Computed values

We ran PBEsol on the band of the bend of SiH bonded to Ge (mixed with the bend of H bonded to two Si; one mode per cell) at the reacting site after the step SiH2Cl* → SiH* + HCl(g) (at two bonded surface atoms (Ge-SiH2Cl and Ge-H)) on otherwise H-covered Si(110) (1.3 nm² cell) (remark: not checked against measurements; the product may have lower forms; rough, from few k-points) and found that its infrared band strength per cell, summed over the two in-plane axes is 16 km/mol. When the band of the Si-O stretch of O bonded to Hf and Si (mixed with the symmetric Hf-O stretch of O bonded to Hf and Si; the higher in wavenumber of 2 such; one mode per cell) at the reacting site after the step Hf-O-H* + SiCl4 → Hf-O-SiCl3* + HCl (earlier: HfCl4 binds at O-H and loses Cl as HCl, then H2O replaces the grafted group's Cl with OH, releasing HCl (three times)) on α-cristobalite SiO2(101) with 4.9 single silanols per nm² (1.6 nm² cell) is calculated with r2SCAN+rVV10 (remark: not checked against measurements; the product may have lower forms), the IR intensity per cell with the field normal to the surface is 150 km/mol.